We ran RPBE//rev-vdW-DF2 on the surface reaction CH₃CH(CH₃)OH_ads → CH₃CH(CH₃)O_ads + H_ads on Ir(111) with 11.6 × 10¹⁴ cm⁻² of preadsorbed F (lateral cell area: 1.03 nm²) (remark: any barrier to entering the layer is left out) and found that its TS energy vs. gas-phase reactant is 0.72 eV.

When a hydroxyl's O at an O vacancy holding two H (charge +2) in amorphous In-Ga-Zn oxide (In:Ga:Zn = 5:1:6) is calculated with LAK ΔSCF on r2SCAN geometries (remark: a learned potential made the glass; without the cell's charged background, about 0.2 eV higher per unit of positive charge; some sites include a lasting rearrangement of the glass), the average O 1s chemical shift from the mean oxygen binding energy in the defect-free film (4 sites) is 1.50 eV, the ΔBE(O 1s) relative to the O mean in the defect-free film (min of 4 sites) is 1.00 eV and the O 1s binding energy minus its mean over O atoms in the defect-free film, highest of 4 sites is 1.86 eV.